crystal; space group; method; remark; formation energy referenced to the I4/m phases of Sn₄Pb and Sn₄Ge [meV per atom]
tin lead germanide Sn₈PbGe; P4/m, No. 83; WC; doubtful: the cell and its end members may not have kept one structure; 2.995